tetragonal In2LiMgP3 (#119) | HSE06 | theoretical energy gap: 1.68 eV
RbCu2F7 (P4/nbm) | r2SCAN | crystal density: 4.24 g/cc | decomposition energy (negative if stable): 7 meV per atom | E_coh: 3.45 eV atom⁻¹